1. amorphous In2O3, In atom (with a share of the trapped electrons; neighbours O at 2.14, 2.16, 2.19, 2.22 and 2.29 Å; nearest metal In at 2.86 Å; 2.12 Å from the defect) at an O vacancy (charge 0; the missing O was bonded to 4 In; nearest metals In at 1.9 Å, In at 2.1 Å, In at 2.3 Å, In at 2.8 Å and In at 3.9 Å): LAK ΔSCF on r2SCAN geometries (remark: not checked against measurements; a learned potential made the glass; the structure isn't a minimum in HSE06; it may ionize in a larger cell) In 3d binding energy relative to the average for indium in the defect-free film -0.25 eV
2. amorphous In-Ga-Zn-O (In:Ga:Zn = 2:3:1), In atom (neighbours O at 2.04, 2.07, 2.09, 2.09 and 2.32 Å; nearest metal Zn at 3.06 Å), defect-free, quenched sample 4: r2SCAN ΔSCF (remark: not checked against measurements; a learned potential made the glass) In 3d binding energy relative to the average for indium in the defect-free film -0.27 eV
3. amorphous In-Ga-Zn-O (In:Ga:Zn = 5:1:3), In atom (with a share of the trapped electrons; neighbours O at 2.07, 2.17, 2.21 and 2.23 Å; nearest metal Zn at 3.04 Å; 1.83 Å from the defect) at an O vacancy with one H 3.8 Å away (charge -1; as H on metal; the missing O was bonded to 1 Ga and 2 Zn; the metals nearest to the vacant site are In at 1.6 Å, In at 1.8 Å, Zn at 1.9 Å, Zn at 3.5 Å and In at 3.6 Å): r2SCAN ΔSCF (remark: not checked against measurements; a learned potential made the glass; it may ionize in a larger cell; metals trap two of the electrons, and in HSE06 such forms are almost never as stable as charge +1; without the cell's charged background, about 0.2 eV higher per unit of positive charge) In 3d binding energy relative to the average for indium in the defect-free film -0.55 eV
4. amorphous In-Zn mixed oxide with a molar In-to-Zn ratio of 5:1, In atom (neighbours O at 2.05, 2.07 and 2.18 Å; H at 1.86 and 1.88 Å; nearest metal In at 3.27 Å; 1.78 Å from the defect) at an O vacancy holding two H (charge 0; as two H on metals; the missing O was bonded to 3 In; nearest metals In at 1.8 Å, In at 2.2 Å, In at 2.3 Å, In at 3.1 Å and In at 3.3 Å): r2SCAN ΔSCF (remark: not checked against measurements; a learned potential made the glass; includes a lasting rearrangement of the glass) In 3d binding energy relative to the average for indium in the defect-free film -0.03 eV
5. amorphous In-Ga-Zn-O (In:Ga:Zn = 3:1:1), In atom (neighbours O at 2.11, 2.15, 2.18, 2.21 and 2.36 Å; H at 1.84 Å; nearest metal Ga at 3.14 Å; 1.84 Å from the defect) at an O vacancy with one H 3.6 Å away (charge -1; as H on metal; the missing O was bonded to 3 In; the metals nearest to the vacant site are Ga at 1.7 Å, In at 1.7 Å, In at 2.3 Å, In at 3.1 Å and In at 3.1 Å): HSE06 ΔSCF on r2SCAN geometries (remark: not checked against measurements; a learned potential made the glass; it may ionize in a larger cell; metals trap two of the electrons, and in HSE06 such forms are almost never as stable as charge +1; without the cell's charged background, about 0.2 eV higher per unit of positive charge) In 3d binding energy relative to the average for indium in the defect-free film -0.08 eV
6. amorphous SiO2 on amorphous InGaZnO4, In atom (bonded to 5 O at 2.00 to 2.47 Å and 1 S at 2.60 Å; bonded to the added S; 0.3 Å into the amorphous SiO2 from the interface) at an O vacancy with added S (charge 0; 0.7 Å into the amorphous InGaZnO4 from the interface) in a stack: r2SCAN ΔSCF on HSE06 geometries (remark: atoms' shifts narrowly missed their lab check; one small model of the interface; includes this model's interface dipole) In 3d XPS peak shift toward higher binding energy from the average position inside the amorphous InGaZnO4 before the defect is introduced 0.02 eV
7. amorphous In-Ga-Zn-O (In:Ga:Zn = 2:1:3), In atom (with a share of the trapped electrons; neighbours O at 2.10, 2.10 and 2.14 Å; nearest metal Zn at 2.59 Å; 3.96 Å from the defect) at interstitial H (charge -1; as a hydroxyl; nearest metals Zn at 2.6 Å, Zn at 2.6 Å, In at 2.6 Å, In at 2.8 Å and In at 2.8 Å): LAK ΔSCF on r2SCAN geometries (remark: not checked against measurements; a learned potential made the glass; it may ionize in a larger cell; metals trap two of the electrons, and in HSE06 such forms are almost never as stable as charge +1; includes a lasting rearrangement of the glass; without the cell's charged background, about 0.2 eV higher per unit of positive charge) In 3d binding energy relative to the average for indium in the defect-free film -0.89 eV
8. amorphous In-Ga-Zn-O (In:Ga:Zn = 1:4:1), In atom (with a share of the trapped electrons; neighbours O at 2.14, 2.21 and 2.22 Å; nearest metal In at 2.86 Å; 5.94 Å from the defect) at interstitial H (charge -1; as a hydroxyl; nearest metals Ga at 2.4 Å, Ga at 2.5 Å, Ga at 2.6 Å, Ga at 3.0 Å and In at 3.1 Å): r2SCAN ΔSCF (remark: not checked against measurements; a learned potential made the glass; metals trap two of the electrons, and in HSE06 such forms are almost never as stable as charge +1; without the cell's charged background, about 0.2 eV higher per unit of positive charge) In 3d binding energy relative to the average for indium in the defect-free film -0.18 eV
9. amorphous In-Ga mixed oxide with a molar In-to-Ga ratio of 2:1, In atom (with a share of the trapped electrons; neighbours O at 2.10, 2.13, 2.17 and 2.24 Å; nearest metal In at 2.99 Å; 2.02 Å from the defect) at an O vacancy (charge 0; the missing O was bonded to 3 In; nearest metals In at 1.7 Å, In at 2.0 Å, In at 2.2 Å, In at 3.2 Å and In at 3.3 Å): r2SCAN ΔSCF (remark: not checked against measurements; a learned potential made the glass) In 3d binding energy relative to the average for indium in the defect-free film 0.03 eV
10. amorphous In-Zn mixed oxide with a molar In-to-Zn ratio of 1:3, In atom (with a share of the trapped electrons; neighbours O at 2.14, 2.15, 2.26 and 2.42 Å; nearest metal In at 2.84 Å; 2.02 Å from the defect) at an O vacancy holding one H (charge -1; as H on metal; the missing O was bonded to 3 In and 1 Zn; nearest metals In at 1.6 Å, In at 2.0 Å, Zn at 2.3 Å, In at 2.7 Å and In at 3.6 Å): LAK ΔSCF on r2SCAN geometries (remark: not checked against measurements; a learned potential made the glass; it may ionize in a larger cell; metals trap two of the electrons, and in HSE06 such forms are almost never as stable as charge +1; without the cell's charged background, about 0.2 eV higher per unit of positive charge) In 3d binding energy relative to the average for indium in the defect-free film -0.59 eV
11. amorphous In-Ga-Zn-O (In:Ga:Zn = 5:1:6), In atom (with a share of the trapped electrons; neighbours O at 2.25, 2.26, 2.34, 2.34 and 2.43 Å; nearest metal Zn at 2.97 Å; 2.41 Å from the defect) at interstitial H (charge -1; as a hydroxyl; nearest metals Zn at 2.4 Å, In at 2.4 Å, Zn at 2.4 Å, In at 2.5 Å and Zn at 2.9 Å): HSE06 ΔSCF on r2SCAN geometries (remark: not checked against measurements; a learned potential made the glass; the structure isn't a minimum in HSE06; it may ionize in a larger cell; metals trap two of the electrons, and in HSE06 such forms are almost never as stable as charge +1; without the cell's charged background, about 0.2 eV higher per unit of positive charge) In 3d binding energy relative to the average for indium in the defect-free film -0.94 eV
12. amorphous In-Ga-Zn-O (In:Ga:Zn = 10:1:1), In atom (with a share of the trapped electrons; neighbours O at 2.25, 2.26, 2.26 and 2.36 Å; nearest metal Zn at 3.04 Å; 1.9 Å from the defect) at an O vacancy with one H 2.6 Å away (charge -1; as H on metal; the missing O was bonded to 3 In; the metals nearest to the vacant site are In at 1.9 Å, In at 2.2 Å, In at 2.3 Å, In at 2.9 Å and Zn at 3.2 Å): HSE06 ΔSCF on r2SCAN geometries (remark: not checked against measurements; a learned potential made the glass; it may ionize in a larger cell; metals trap two of the electrons, and in HSE06 such forms are almost never as stable as charge +1; without the cell's charged background, about 0.2 eV higher per unit of positive charge) In 3d binding energy relative to the average for indium in the defect-free film -0.23 eV
13. amorphous HfO2 on amorphous In2O3, In atom (bonded to 6 O at 2.09 to 2.21 Å; 3.2 Å from the defect's centre; 2.2 Å into the amorphous In2O3 from the interface) at an In vacancy with added 3 H (charge +2; 3.5 Å into the amorphous In2O3 from the interface) in a stack: HSE06 ΔSCF (remark: atoms' shifts narrowly missed their lab check; one small model of the interface; includes a wider rearrangement of the stack) In 3d CLS vs. the same atom with the defect absent 0.40 eV
14. amorphous In-Ga-Zn-O (In:Ga:Zn = 2:1:2), In atom (neighbours O at 2.04, 2.09, 2.09 and 2.10 Å; nearest metal Zn at 3.18 Å), defect-free, quenched sample 5: LAK ΔSCF on r2SCAN geometries (remark: not checked against measurements; a learned potential made the glass) In 3d binding energy relative to the average for indium in the defect-free film 0.46 eV
15. amorphous In-Ga mixed oxide with a molar In-to-Ga ratio of 1:1, In atom (with a share of the trapped electrons; neighbours O at 2.09, 2.11, 2.16 and 2.56 Å; nearest metal In at 2.79 Å; 4.7 Å from the defect) at interstitial H (charge -1; as a hydroxyl; nearest metals Ga at 2.6 Å, In at 2.7 Å, In at 2.9 Å, In at 2.9 Å and Ga at 2.9 Å): LAK ΔSCF on r2SCAN geometries (remark: not checked against measurements; a learned potential made the glass; metals trap two of the electrons, and in HSE06 such forms are almost never as stable as charge +1; without the cell's charged background, about 0.2 eV higher per unit of positive charge) In 3d binding energy relative to the average for indium in the defect-free film -0.33 eV
16. amorphous In-Ga-Zn-O (In:Ga:Zn = 1:3:2), In atom (neighbours O at 2.07, 2.22, 2.24, 2.25, 2.26 and 2.32 Å; nearest metal Ga at 3.10 Å), defect-free, quenched sample 8: r2SCAN ΔSCF (remark: not checked against measurements; a learned potential made the glass) In 3d binding energy relative to the average for indium in the defect-free film 0.18 eV